DFT results

According to HSE06 on r²SCAN geometries, an O atom (bonded to 2 In, 1 Ga and 1 Zn at 1.85 to 2.19 Å) in a-InGaZnO4 (cooling rate 3 K/ps) (defect-free, quenched sample 8) (remark: such values missed their lab check; a learned potential made the glass) has a nuclear quadrupole coupling constant C_Q of ¹⁷O of 2.34 MHz.

According to harmonic transition-state theory on r²SCAN+rVV10//rev-vdW-DF2, the reaction CH3OH* → CH3O* + H* on Ru(0001) precovered with 1.3 PhEt per nm² (1.59 nm² cell, PhEt: ethylbenzene) (remark: the same calculation in rev-vdW-DF2 missed its lab check on clean surfaces' barriers) has a log10 of the forward rate constant in s⁻¹ at 200 °C of 8.4, a log10 of the forward rate constant in s⁻¹ at 300 °C of 9.2, a log10 of the forward rate constant in s⁻¹ at 400 °C of 9.7 and a log₁₀(k_−1/s⁻¹), reverse step, per site with θ = 1 for each reacting adsorbate, T = 300 °C of 2.8.

According to RPBE//PBE0-D3(BJ), the gas-phase reaction CH3CH(CH3)NCHCH3 → CH3CHCH3 + CH3CHN (remark: not checked against measurements) has a ΔHr(T = 298 K) of 259.8 kJ mol⁻¹.

At the r²SCAN+rVV10 level, (N,N'-diisopropylacetamidinato)copper dimer adsorbed on bare Cu(111) (coverage 0.67 per nm², intact) shows a surface preparation energy (distortion to the adsorption geometry) of 0.29 eV, a distortion energy of the adsorbate, E_dist,ads of 1.67 eV, an interaction energy between the deformed adsorbate and the deformed surface of -4.75 eV and a nonlocal vdW term of the adsorption energy of -1.76 eV.